Q: What does r²SCAN+rVV10 give for the etch step (*Si)2(*SiI)SiI + I2(g) → (*Si)2SiI2 + *SiI2 (I2 breaking the Si-Si dimer bond) on Si(100)-(2×1) passivated with one I per dimer atom (two per dimer) (1.18 nm² slab cell) (remark: not checked against measurements; includes the strain of a crowded layer)?
A: The adsorption energy before reaction (negative if bound) is -0.37 eV.

Q: What does ωB97M-V//r²SCAN+rVV10 give for the reaction O-H* + MoOCl4 → O-MoCl4(OH)* (addition across a double bond) on α-cristobalite SiO2(101) surface with a single-silanol density of 4.9 nm⁻² (in-plane supercell area 1.63 nm²) (remark: not checked against measurements)?
A: The adsorption energy before reaction (negative if bound) is -0.97 eV and the reaction energy ΔE, separated reactants → product is -0.04 eV.